HSE06+SOC predicts that the interface of AlAsP (P content 68.75%) with InAlP (In content 18.75%), pseudomorphic on AlAs0.3125P0.6875(001) has an electron barrier from the first layer into the second of 0.0572 eV, a hole barrier from the first layer into the second of 0.0772 eV, a calculated first layer's gap of 2.09 eV and a calculated second layer's gap of 2.23 eV.
r²SCAN+rVV10 predicts that P63/mmc ZrNi3(10-11) on I4/mmm Ca4Sb2O(001) (remark: this method failed a lab check: work of separation) has a work of separation of 1.79 J/m².
r²SCAN+rVV10 with HSE06 band edges predicts that P4/nmm NdSF(001) on Fm-3m Ar(100) (remark: 4f levels left out) has a valence offset (film less substrate) of 4.68 eV and a conduction offset (film less substrate) of -3.68 eV.
r²SCAN+rVV10 with HSE06 band edges predicts that the KTbS2(10-14)/Cs2HgO2(101) interface, lattice match 2 (remark: 4f levels left out) has a valence offset (film less substrate) of 1.23 eV and a conduction offset (film less substrate) of 0.960 eV.
r²SCAN+rVV10 predicts that Ni(111) bonded to HfO2(100) (polar orthorhombic hafnia structure) has a spacing of 1.64 Å.
r²SCAN+rVV10 gives Mo2N(100) grown on SrO(100) a shortest distance across of 1.94 Å and an interface dipole of 2.24 eV.
r²SCAN+rVV10 gives Bi(0001) grown on body-centered cubic W(100), lattice match 4 a work of separation of 2.45 J/m², a shortest distance across of 2.76 Å and a contact potential of -0.527 eV.
r²SCAN+rVV10 with HSE06 band edges predicts that single-layer SnS supported on Pt3Sn(111) (remark: the sheet didn't stay whole; this method failed a lab check: a barrier's change between two contacts, against spectra) has an electron barrier of 1.09 eV and a hole barrier of 1.04 eV.
r²SCAN+rVV10 with HSE06 band edges gives Pnma SnS(100) on Pnma BaH2(001) a valence offset (film less substrate) of 1.58 eV and a conduction offset (film less substrate) of -1.08 eV.
r²SCAN+rVV10 with HSE06 band edges gives the CaI2(0001)/Mg2Si(111) interface a valence offset (film less substrate) of -3.76 eV and a conduction offset (film less substrate) of -0.0191 eV.
r²SCAN+rVV10 gives BaO(100) grown on FeSi(100) a work of separation of 1.11 J/m², a shortest distance across of 1.70 Å and an interface dipole of -2.95 eV.
r²SCAN+rVV10 predicts that MgSiN2(010) grown on Sb2Te2Se(0001) has a work of separation of 0.392 J/m², a shortest distance across of 2.99 Å and an interface dipole of 0.125 eV.